DFT results

Calculations on the copper vanadium nitride CuVN2 (R-3m, rhombohedral) with TM yield a density of states within about 0.2 eV of the Fermi level of 0.445 states/eV per atom and a mean Fermi velocity of 2.279 10⁵ m/s. Calculations on Zr2TiOs3 intermetallic (P-3m1, trigonal) with PET-OMAD-S (machine-learned potential) yield a shear modulus (Hill average) of 96.50 GPa, a Young's modulus (Hill average) of 251.7 GPa, a highest zone-centre vibration of the computed cell of 245.6 cm⁻¹, an energy of mixing from TiOs and ZrOs in the Pm-3m structure of 50.04 meV/atom, a Poisson's ratio (Hill average) of 0.304 and a longitudinal speed of sound in a polycrystal of 5.012 km/s. Calculations on TaNi2 (Cmmm) with HSE yield a density of states within about 0.2 eV of the Fermi level of 0.710 states/eV per atom. With r²SCAN, we obtain for the magnesium mercury zinc telluride MgHg5ZnTe7 (R3m, rhombohedral) (remark: doubtful: two programs disagree under PBEsol) a lattice constant c of 78.67 Å. Calculations on BeZnSe2 (Pmn21) with HSE yield a calculated band gap of 3.4 eV. With vdW-DF3-opt2, we obtain for the barium lead copper oxide BaPbCu4O6 (C2/m, monoclinic) a calculated band gap of 0.0 eV. With WC, we obtain for ordered LiIn0.5Al0.5Se2 (I-4, tetragonal) a hole mass (harmonic mean over directions) of 0.598 m_e and a highest zone-centre vibration of the computed cell of 373.4 cm⁻¹. With rev-vdW-DF2, we obtain for AsN3Nb3Ta (Pmm2, orthorhombic) (remark: doubtful: it includes the strain energy of another functional's geometry) a formation energy of -0.9 eV per atom. With mBEEF, we obtain for ordered Al0.5In1.5SiS (C2, monoclinic) a formation energy of -0.3 eV per atom. With PBEsol+D3, we obtain for BiF5N2 (Immm, orthorhombic) (remark: doubtful: it relaxed to a cell whose proportions differ from the given one's by over 8%) a mean electron effective mass of 1.94 electron masses. Calculations on ZrTiSe5S (Pm) with rVV10 yield a calculated band gap of 0.0 eV. With BEEF-vdW, we obtain for MgYZnGa intermetallic (F-43m, cubic) (on the lattice of MgYAuGa) (remark: without LO-TO splitting) a highest zone-center phonon frequency of 202 cm⁻¹. Calculations on Ba2IrCu intermetallic (R3m, rhombohedral) with GGA-PBEsol (remark: doubtful) yield a resistivity at 300 K of 23 μΩ cm. Calculations on the lead germanide PbGe2 (I4_1/amd, tetragonal) with HSE (remark: doubtful: it includes the strain energy of another functional's geometry) yield a formation energy of 0.2 eV per atom. Calculations on HfSiO4 (I41/amd) (+2% biaxial strain in the (001) plane) with r²SCAN yield an energy relative to the unstrained cell of 10.55 meV/atom and a mean in-plane stress, positive in tension of 7.497 GPa. Calculations on the barium magnesium lanthanum oxide BaMgLa2O5 (Immm, orthorhombic) with OFR2 yield a mean electron effective mass of 0.83 electron masses. Calculations on BaSrPdAg intermetallic (Amm2, orthorhombic) (-1% biaxial strain in the (001) plane) with vdW-DF-cx yield a volume of 30 Å³ per atom. With PET-OMAD-S (machine-learned potential), we obtain for the scandium titanium nitride ScTiN (P-6m2, hexagonal) a shear modulus (Hill average) of 66.19 GPa, a Young's modulus (Hill average) of 167.6 GPa, an elastic constant C11 of 259.8 GPa, an elastic constant C12 of 80.79 GPa, an elastic constant C13 of 42.64 GPa and an elastic constant C33 of 229.6 GPa. Calculations on Mo3Pb intermetallic (Pm-3n, cubic) (on the lattice of Mo3Sn) with PET-OMat-S (machine-learned potential) yield a lowest optical phonon at the zone centre (negative if imaginary) of 84.32 cm⁻¹. With PET-MAD-S 1.6 (machine-learned potential), we obtain for C2GePb3 (Cm, monoclinic) a volume of 23 Å³ per atom. With r²SCAN, we obtain for the strontium indium aluminum germanide SrInAlGe2 (P3m1, trigonal) a volume of 25 Å³ per atom. Calculations on W2IrNi intermetallic (P4/mmm, tetragonal) with MS-PBEl yield a volume of 14 Å³ per atom. With HISS, we obtain for the hafnium zirconium titanium sulfide HfZrTiS6 (P3m1, trigonal) a calculated smallest direct gap of 1.652 eV. With HSE, we obtain for Na2SrAsF (P4/mmm) a volume of 21 Å³ per atom.